DFT results

## triclinic CaMn2P4O14 [P1]
r2SCAN+U results
per-atom electron population of the occupied Mn(3d) states: 4.9
manganese 3d band centre (filled states only, valence band top at zero): -3.55 eV
per-atom electron population of the occupied P(3p) states: 1.1
phosphorus 3p band centre (filled states only, valence band top at zero): -5.71 eV
per-atom electron population of the occupied O(2p) states: 5.1
oxygen 2p band centre (filled states only, valence band top at zero): -3.35 eV

## monoclinic In3Rh2La2 [C2/m]
r2SCAN meta-GGA results
per-atom electron population of the occupied In(5s) states: 1.1
occupied In 5s band center relative to the Fermi level: -5.98 eV
per-atom electron population of the occupied In(5p) states: 2.0
occupied In 5p band center relative to the Fermi level: -2.63 eV

## monoclinic Al5Mg2 [C2/c]
r2SCAN meta-GGA results
per-atom electron population of the occupied Al(3p) states: 2.4
occupied Al 3p band center relative to the Fermi level: -3.88 eV

## monoclinic PuCe2Rb3Se6 [C2/m]
r2SCAN+rVV10 results
per-atom electron population of the occupied Pu(5f) states: 5.3
plutonium 5f band centre (filled states only, valence band top at zero): -1.13 eV
per-atom electron population of the occupied Se(4p) states: 4.8
selenium 4p band centre (filled states only, valence band top at zero): -2.68 eV

## Sr2Cu4InSn3 [P-4m2]
r2SCAN meta-GGA results
per-atom electron population of the occupied Sn(5s) states: 1.6
occupied Sn 5s band center relative to the Fermi level: -7.44 eV
per-atom electron population of the occupied Sn(5p) states: 3.4
occupied Sn 5p band center relative to the Fermi level: -2.52 eV

## CsLi3(NO3)4 [R32]
r2SCAN meta-GGA results
per-atom electron population of the occupied Cs(5p) states: 6.0
cesium 5p band centre (filled states only, valence band top at zero): -6.21 eV
per-atom electron population of the occupied N(2p) states: 1.8
nitrogen 2p band centre (filled states only, valence band top at zero): -8.23 eV
per-atom electron population of the occupied O(2p) states: 4.5
oxygen 2p band centre (filled states only, valence band top at zero): -3.46 eV

## tetragonal ZnRhBa [P4/nmm]
r2SCAN meta-GGA results
per-atom electron population of the occupied Ba(5p) states: 6.0
occupied Ba 5p band center relative to the Fermi level: -13.98 eV
per-atom electron population of the occupied Rh(4d) states: 8.9
occupied Rh 4d band center relative to the Fermi level: -1.95 eV
per-atom electron population of the occupied Zn(3d) states: 10
occupied Zn 3d band center relative to the Fermi level: -6.98 eV

## orthorhombic Sn3Zn2Ba3 [Cmcm]
r2SCAN meta-GGA results
per-atom electron population of the occupied Ba(5p) states: 6.0
occupied Ba 5p band center relative to the Fermi level: -14.20 eV
per-atom electron population of the occupied Zn(3d) states: 10
occupied Zn 3d band center relative to the Fermi level: -7.73 eV
per-atom electron population of the occupied Sn(5s) states: 1.7
occupied Sn 5s band center relative to the Fermi level: -7.34 eV

## K3Pb2NpS6 [C2/m]
r2SCAN+rVV10 results
per-atom electron population of the occupied Np(5f) states: 3.9
neptunium 5f band centre (filled states only, valence band top at zero): -1.00 eV
per-atom electron population of the occupied S(3p) states: 4.7
sulfur 3p band centre (filled states only, valence band top at zero): -1.87 eV

## triclinic AlGa12Zn3 [P-1]
r2SCAN meta-GGA results
per-atom electron population of the occupied Al(3p) states: 1.9
occupied Al 3p band center relative to the Fermi level: -4.38 eV

## BaLaCu2Sb2 [P-3m1]
r2SCAN+rVV10 results
per-atom electron population of the occupied Ba(5p) states: 6.0
occupied Ba 5p band center relative to the Fermi level: -14.23 eV
per-atom electron population of the occupied La(5d) states: 2.3
occupied La 5d band center relative to the Fermi level: -2.42 eV
per-atom electron population of the occupied La(4f) states: 0.2
occupied La 4f band center relative to the Fermi level: -2.11 eV

## hexagonal InRhGe [P-62m]
r2SCAN meta-GGA results
per-atom electron population of the occupied Rh(4d) states: 8.4
occupied Rh 4d band center relative to the Fermi level: -2.82 eV
per-atom electron population of the occupied In(5s) states: 1.1
occupied In 5s band center relative to the Fermi level: -6.04 eV
per-atom electron population of the occupied In(5p) states: 1.8
occupied In 5p band center relative to the Fermi level: -4.41 eV

## tetragonal Ag2EuSrTe2F2 [P4mm]
r2SCAN meta-GGA results
per-atom electron population of the occupied Ag(4d) states: 9.8
silver 4d band centre (filled states only, valence band top at zero): -5.37 eV
per-atom electron population of the occupied Eu(5d) states: 0.9
europium 5d band centre (filled states only, valence band top at zero): -5.12 eV
per-atom electron population of the occupied Eu(4f) states: 7.0
europium 4f band centre (filled states only, valence band top at zero): -0.10 eV

## tetragonal HgAuPd4As [P4/mmm]
r2SCAN meta-GGA results
per-atom electron population of the occupied Pd(4d) states: 9.3
occupied Pd 4d band center relative to the Fermi level: -2.87 eV
per-atom electron population of the occupied Au(5d) states: 9.8
occupied Au 5d band center relative to the Fermi level: -4.37 eV
per-atom electron population of the occupied Hg(5d) states: 9.9
occupied Hg 5d band center relative to the Fermi level: -7.54 eV

## cubic PaLaRa2O6 [Fm-3m]
r2SCAN meta-GGA results
per-atom electron population of the occupied Pa(5f) states: 1.6
protactinium 5f band centre (filled states only, valence band top at zero): -1.52 eV
per-atom electron population of the occupied O(2p) states: 4.9
oxygen 2p band centre (filled states only, valence band top at zero): -1.69 eV

## EuBi2O4I [P4/mmm]
r2SCAN meta-GGA results
per-atom electron population of the occupied Bi(6p) states: 1.5
bismuth 6p band centre (filled states only, valence band top at zero): -3.66 eV
per-atom electron population of the occupied O(2p) states: 4.9
oxygen 2p band centre (filled states only, valence band top at zero): -2.59 eV
per-atom electron population of the occupied I(5p) states: 5.5
iodine 5p band centre (filled states only, valence band top at zero): -1.42 eV

## Sr3Ge5 [Fdd2]
r2SCAN meta-GGA results
per-atom electron population of the occupied Ge(4s) states: 1.5
occupied Ge 4s band center relative to the Fermi level: -8.35 eV
per-atom electron population of the occupied Ge(4p) states: 3.2
occupied Ge 4p band center relative to the Fermi level: -2.43 eV

## rhombohedral Sc8Ge3PS4 [R-3m]
r2SCAN meta-GGA results
per-atom electron population of the occupied P(3p) states: 4.1
occupied P 3p band center relative to the Fermi level: -3.20 eV
per-atom electron population of the occupied S(3p) states: 4.8
occupied S 3p band center relative to the Fermi level: -4.90 eV

## orthorhombic PdNiNb [Cmcm]
r2SCAN meta-GGA results
per-atom electron population of the occupied Nb(4d) states: 4.3
occupied Nb 4d band center relative to the Fermi level: -2.68 eV
per-atom electron population of the occupied Ni(3d) states: 8.8
occupied Ni 3d band center relative to the Fermi level: -2.11 eV
per-atom electron population of the occupied Pd(4d) states: 9.2
occupied Pd 4d band center relative to the Fermi level: -3.53 eV

## rhombohedral GaCuNiCa [R3m]
r2SCAN meta-GGA results
per-atom electron population of the occupied Ni(3d) states: 9.0
occupied Ni 3d band center relative to the Fermi level: -1.67 eV
per-atom electron population of the occupied Cu(3d) states: 9.7
occupied Cu 3d band center relative to the Fermi level: -3.37 eV
per-atom electron population of the occupied Ga(4s) states: 1.4
occupied Ga 4s band center relative to the Fermi level: -6.92 eV

## monoclinic La2SrF8 [Cm]
r2SCAN meta-GGA results
per-atom electron population of the occupied La(5d) states: 0.9
lanthanum 5d band centre (filled states only, valence band top at zero): -1.87 eV
per-atom electron population of the occupied La(4f) states: 0.2
lanthanum 4f band centre (filled states only, valence band top at zero): -1.10 eV
per-atom electron population of the occupied F(2p) states: 5.6
fluorine 2p band centre (filled states only, valence band top at zero): -1.10 eV

## orthorhombic Cu2SO4 [Fddd]
r2SCAN+rVV10 results
per-atom electron population of the occupied Cu(3d) states: 9.7
copper 3d band centre (filled states only, valence band top at zero): -1.46 eV
per-atom electron population of the occupied S(3p) states: 1.2
sulfur 3p band centre (filled states only, valence band top at zero): -9.35 eV
per-atom electron population of the occupied O(2p) states: 4.7
oxygen 2p band centre (filled states only, valence band top at zero): -6.05 eV

## filled skutterudite Ru4BaAs12
r2SCAN meta-GGA results
per-atom electron population of the occupied As(4p) states: 3.3
occupied As 4p band center relative to the Fermi level: -3.09 eV

## RbBa2SbO5 [Immm]
r2SCAN meta-GGA results
per-atom electron population of the occupied Sb(5p) states: 1.1
antimony 5p band centre (filled states only, valence band top at zero): -3.86 eV
per-atom electron population of the occupied O(2p) states: 5.3
oxygen 2p band centre (filled states only, valence band top at zero): -1.52 eV

## Ba2Zn3Ga [Cm]
r2SCAN meta-GGA results
per-atom electron population of the occupied Ba(5p) states: 6.0
occupied Ba 5p band center relative to the Fermi level: -14.06 eV
per-atom electron population of the occupied Zn(3d) states: 10
occupied Zn 3d band center relative to the Fermi level: -7.29 eV
per-atom electron population of the occupied Ga(4s) states: 1.7
occupied Ga 4s band center relative to the Fermi level: -5.89 eV

## tetragonal Ga3Ni4La2Ge [P-4m2]
r2SCAN meta-GGA results
per-atom electron population of the occupied Ga(4s) states: 1.2
occupied Ga 4s band center relative to the Fermi level: -6.63 eV
per-atom electron population of the occupied Ga(4p) states: 2.3
occupied Ga 4p band center relative to the Fermi level: -2.74 eV
per-atom electron population of the occupied Ge(4s) states: 1.4
occupied Ge 4s band center relative to the Fermi level: -8.75 eV

## monoclinic Al2In5Sc4 [P2/m]
r2SCAN meta-GGA results
per-atom electron population of the occupied Sc(3d) states: 1.9
occupied Sc 3d band center relative to the Fermi level: -1.47 eV
per-atom electron population of the occupied In(5s) states: 1.1
occupied In 5s band center relative to the Fermi level: -5.75 eV
per-atom electron population of the occupied In(5p) states: 2.2
occupied In 5p band center relative to the Fermi level: -2.78 eV

## monoclinic NpPdBaS3 [P21/m]
r2SCAN meta-GGA results
per-atom electron population of the occupied Ba(5p) states: 6.0
occupied Ba 5p band center relative to the Fermi level: -13.42 eV
per-atom electron population of the occupied Pd(4d) states: 9.2
occupied Pd 4d band center relative to the Fermi level: -2.49 eV
per-atom electron population of the occupied Np(6d) states: 2.2
per-atom electron population of the occupied Np(5f) states: 4.0

## orthorhombic MgH4C4O6 [I222]
r2SCAN meta-GGA results
per-atom electron population of the occupied H(1s) states: 0.5
hydrogen 1s band centre (filled states only, valence band top at zero): -5.93 eV
per-atom electron population of the occupied C(2p) states: 2.2
carbon 2p band centre (filled states only, valence band top at zero): -5.73 eV
per-atom electron population of the occupied O(2p) states: 4.8
oxygen 2p band centre (filled states only, valence band top at zero): -3.46 eV

## SrAg2SiSe2S2 [C2]
r2SCAN meta-GGA results
per-atom electron population of the occupied Ag(4d) states: 9.8
silver 4d band centre (filled states only, valence band top at zero): -4.42 eV
per-atom electron population of the occupied Si(3p) states: 2.2
per-atom electron population of the occupied Se(4p) states: 4.8
selenium 4p band centre (filled states only, valence band top at zero): -3.69 eV
per-atom electron population of the occupied S(3p) states: 4.9

## Ni8Ge2Si [C2/m]
r2SCAN meta-GGA results
per-atom electron population of the occupied Ni(3d) states: 8.9
occupied Ni 3d band center relative to the Fermi level: -1.99 eV
per-atom electron population of the occupied Ge(4s) states: 1.5
occupied Ge 4s band center relative to the Fermi level: -9.94 eV
per-atom electron population of the occupied Ge(4p) states: 3.1
occupied Ge 4p band center relative to the Fermi level: -4.69 eV

## C2H6MnO6S [Fddd]
r2SCAN+U+rVV10 results
per-atom electron population of the occupied Mn(3d) states: 5.2
manganese 3d band centre (filled states only, valence band top at zero): -1.80 eV
per-atom electron population of the occupied H(1s) states: 0.6
hydrogen 1s band centre (filled states only, valence band top at zero): -5.85 eV
per-atom electron population of the occupied C(2p) states: 2.8
carbon 2p band centre (filled states only, valence band top at zero): -5.70 eV